First-principles data

According to PBEsol, ordered In₀.₈Ga₀.₂P₀.₆As₀.₄ [R3m] has a ΔE_f of -0.20 eV per atom. At the r2SCAN level, Nb₂Pd [P4/nmm] shows a lattice parameter a of 3.304 Å, a c-axis length of 9.340 Å, a theoretical density of 9.517 g/cm^3 and a mean NN distance of 2.751 Å. At the PET-OMAD-S (machine-learned potential) level, Hg6S5Se [R3m] shows an elastic stiffness constant C44 of 10.94 GPa, a ν_H of 0.390, a speed of sound (longitudinal, polycrystalline) of 3.098 km s⁻¹, an isotropic aggregate V_S of 1.317 km s⁻¹ and a Debye temperature derived from elastic moduli of 149.9 K. At the WC level, ordered Cd₀.₂Zn₀.₈S₀.₄Te₀.₆ [R3m] (remark: doubtful: it includes the strain energy of another functional's geometry) shows a ΔE_f of -0.43 eV per atom. According to r2SCAN, LaInCN₂O₂ [P3m1] has a ΔE_f of -1.50 eV per atom. At the r2SCAN level, K₂BeGeTe₄ [I4̄] (under biaxial strain of +2% in the (001) plane) (remark: without LO-TO splitting) shows a highest phonon wavenumber at q = 0 (without LO–TO splitting) of 420 1/cm. According to PET-MAD-S 1.6 (machine-learned potential), SrGaPO [P3m1] has an atomic volume of 19.4 Å³/atom. According to HSE12s, LaAl₂Sb [P4/mmm] (remark: doubtful) has a mean Fermi velocity ⟨v_F⟩ of 6.115 10⁵ m/s.